Simulation summary

Ge3 Ir2 Ti3 [P-62m], Ga substitutional on Ge (Ga_Ge), site fraction 1/9
functional: PBEsol
substitutional energy: 0.13 eV

Fe5 Ga3 [Cmmm], neutral interstitial H (H_i), 32-site supercell
functional: r2SCAN
electronic density of states near the Fermi level (within about 0.4 eV): 0.476 states/eV per atom
spin polarisation of the electronic states near the Fermi level: -37.02 %
total spin magnetic moment of the cell: 51.7 μ_B
maximum spin magnetic moment on a single atom: 2.781 μ_B

Hf2 Se1 Ta2 Te1 [Imma]
functional: r2SCAN+D3(BJ)
crystallographic density Dx: 11.74 g cm⁻³
mean nearest-neighbor separation: 2.779 Å
unit cell dimension a: 4.989 Å
unit-cell parameter b: 4.994 Å
lattice constant c: 21.01 Å
average distance d_avg from Se to the 5 nearest atoms: 2.725 Å

As2 Ca2 Ra1 [P-3m1]
functional: PBEsol
computed Eg^dir: 1.389 eV

C1 Ga13 N1 [R3m]
functional: PBEsol
remark: doubtful: the cell and its end members may not have kept one structure
Ga13C2–Ga13N2 mixing energy (R-3m endmembers as reference): -10.91 meV/atom

Eu1 Hg3 [P6_3/mmc], (0001) facet, slab thickness = 10.1 Å
functional: r2SCAN
remark: not the ground state
specific surface energy: 0.58 J m⁻²

Cl4 Cu1 Li3 [R3m], neutral Li vacancy defect (Vac_Li) (site 3 of 3), 32-site supercell
functional: HSE06
remark: doubtful: a hybrid seldom loses a moment, so this one has probably kept a false state from its start
computed widest DOS gap near the Fermi level EF: 4.178 eV
computed ε(lowest unoccupied) − ε(highest occupied): 0.000 eV
total spin magnetic moment of the cell: 0.000 μ_B
maximum spin magnetic moment on a single atom: 0.000 μ_B

Co1 Pt1 W1 [Imm2]
functional: PET-OMat-S (machine-learned potential)
modulus of rigidity (Hill average): 107.0 GPa
E_VRH: 281.9 GPa
ν_VRH: 0.317
longitudinal sound speed in the polycrystalline material: 4.801 km/s
isotropic aggregate VS: 2.483 km/s
θD^el: 343.7 K

As2 Nb1 Si2 Zr1 [P4mm], Ti substitutional on Zr (Ti_Zr), site fraction 1/4
functional: r2SCAN
electronic density of states near the Fermi level (within about 0.4 eV): 0.273 states/eV per atom

In1 S1 Sb1 Se2, neutral In vacancy defect (Vac_In) in a sheet, 35-site supercell
functional: HSE06
computed ε(lowest unoccupied) − ε(highest occupied): 0.000 eV

chalcopyrite ZnSnP2, Re substitutional on Zn (Re_Zn), site fraction 1/8
functional: PBEsol
remark: doubtful
total spin magnetic moment of the cell: 0.254 μ_B
maximum spin magnetic moment on a single atom: 0.057 μ_B

As1 Cs1 Zn1 [C2/m]
functional: LDA+U
computed energy gap: 0.98 eV

MgCd6ZnSe8 [I-4m2], Sb substituting for Se (next to 3 Cd and 1 Mg), 1 in 16
functional: PBEsol
remark: doubtful
substitutional energy: 2.47 eV

C1 Co2 Mn1 Sn1 [P4/mmm]
functional: PBEsol+DMFT
maximum long-time d-shell magnetic moment in the paramagnetic phase: 0.925 μ_B
maximum equal-time d-shell moment: 2.123 μ_B

Al3 Cu1 Ru2 [Cmmm], (0 1 0) facet, slab thickness = 6.2 Å
functional: LDA
electronic density of states near the Fermi level (within about 0.2 eV): 0.447 states/eV per atom

Al6 Cu1 Ni3 [Amm2]
functional: HSE06
ΔEf: -0.46 eV/atom